{"formula": "β-MgMoO4", "case": "substitutional P impurity at the Mg site (site 2 of 2), 1 out of 4", "xc": "MVS", "net spin magnetic moment per cell [μ_B]": 1, "maximum spin magnetic moment on a single atom [μ_B]": 0.373}
{"formula": "Na2ZnGeO4", "sg": "Pc", "case": "neutral Na vacancy (site 2 of 2), supercell of 32 atoms", "xc": "PBEsol", "net spin magnetic moment per cell [μ_B]": 1, "maximum spin magnetic moment on a single atom [μ_B]": 0.114}
{"formula": "chalcopyrite AgGaS2", "sg": "I-42d", "case": "Mo substituting for Ga, 1 in 10", "xc": "LDA", "net spin magnetic moment per cell [μ_B]": 1, "maximum spin magnetic moment on a single atom [μ_B]": 0.696}
{"formula": "ordered Ga0.75Al0.25P", "sg": "I212121", "case": "neutral P vacancy (next to 4 Ga), supercell of 32 atoms", "xc": "r²SCAN", "remark": "doubtful", "net spin magnetic moment per cell [μ_B]": 0.926}